Simulation summary

With r²SCAN+rVV10, we obtain for a substrate-free HfO$_2$ film 6 cation layers thick, cut parallel to the (001) plane of the tetragonal P42/nmc crystal (orientation given for a 3.6 × 3.6 × 5.2 Å bulk cell, top and bottom each with 1 × (O exchanged for 2 Cl) per 25 Å²) (remark: not checked against measurements; it may have no barrier to the lower form; only metastable) a mean bond length of Cl bound to 2 cations (at the surface) of 2.61 Å, a mean Bader charge of Cl bound to 2 cations (at the surface) of -0.64 e, a mean bond length of O bound to 2 cations (at the surface) of 1.88 Å, a mean Bader charge of O bound to 2 cations (at the surface) of -1.13 e, a mean bond length of O bound to 4 cations (at the surface) of 2.19 Å and a mean Bader charge of O bound to 4 cations (at the surface) of -1.35 e.